Simulation summary

H abstraction from N2H4* to give NH2NH* and H* on Mo(321) bearing 1.2 PhEt per nm² (1.67 nm² cell, PhEt: ethylbenzene) was studied in r²SCAN+rVV10//rev-vdW-DF2 (remark: the same calculation in rev-vdW-DF2 missed its lab check on clean surfaces' barriers; any barrier to entering the layer is left out), where its energy of the transition state relative to the gas-phase reactant equals -1.30 eV.